| formula | system | method | remark | result |
|---|---|---|---|---|
| amorphous Ga-Zn oxide (Ga:Zn = 2:1) | Ga atom (bonded to 4 O at 1.82 to 1.93 Å) (the higher in coupling of 2 such), defect-free, quenched sample 2 | LAK on r2SCAN geometries | such values missed their lab check; a learned potential made the glass | quadrupole coupling C_Q of ⁷¹Ga 25.4 MHz |
| formation of the [MoO₂(C₆H₄O₂)(OH)(H₂O)]⁻ anion by H⁺ release from aqueous [MoO₂(C₆H₅O₂)(OH)(H₂O)] | ligand, in any protonation state: catecholate | r2SCAN-D4/SMD//B3LYP-D4 with no outer waters and a literature proton hydration energy | the same calculation in ωB97M-V/SMD missed its lab check; the method's mean absolute error on like measurements is 4.0 log units | pKa at 25 °C -1.7 |